Calculated properties

ωB97M-V//r2SCAN+rVV10 gives the reaction O-Fe(iPr-amd)* + NH3 → O-Fe(NH2)* + HiPr-amd (co-reactant's ligand exchange; following O-H* + Fe(iPr-amd)2 → O-Fe(iPr-amd)* + HiPr-amd; the grafted Fe is bonded to one O and one OH of the surface; iPr-amd = N,N'-diisopropylacetamidinato) on α-cristobalite SiO2(101) with 4.9 single silanols per nm² (1.63 nm² cell) (remark: r2SCAN+rVV10 missed its lab check on barriers) an activation barrier (from the adsorbed state) of 0.96 eV, a transition-state energy (relative to the separated reactants) of 0.03 eV, a reverse barrier (from the adsorbed products) of 0.32 eV and an overall barrier (largest rise from any state to a later one, desorption included) of 2.13 eV.